[r²SCAN ΔSCF on HSE06 geometries] HfO2/SiO2 on a (001)-oriented silicon substrate, Hf atom (bonded to 5 O at 1.91 to 2.17 Å; 2.5 Å from the defect's centre; at the SiO2/HfO2 interface nearest the channel's upper face) at an O vacancy (charge 0; 0.9 Å into the amorphous SiO2 from the SiO2/HfO2 interface nearest the channel's upper face) in a stack (remark: atoms' shifts narrowly missed their lab check; one small model of the interface; includes a wider rearrangement of the stack; its carriers may lie in a trap of the stack's own; atoms move off their sites; a lower structure may be missing; a final state kept from drawing electrons into an empty level; the frozen core made Hf's shifts 21% too large in test molecules): Hf 4f binding energy shift relative to the average inside the defect-free amorphous HfO2 = 0.24 eV
[HSE06 ΔSCF] a-HfO2/a-In3GaZn2O8 stack, Hf atom (bonded to 5 O at 2.00 to 2.19 Å and 1 N at 2.17 Å; bonded to the added N; 1.5 Å into the amorphous HfO2 from the interface) at N on O's site with added H (charge 0; 0.9 Å into the amorphous In3GaZn2O8 from the interface) in a stack (remark: atoms' shifts narrowly missed their lab check; one small model of the interface; the frozen core made Hf's shifts 21% too large in test molecules): Hf 4f binding energy shift relative to the average inside the defect-free amorphous HfO2 = -0.34 eV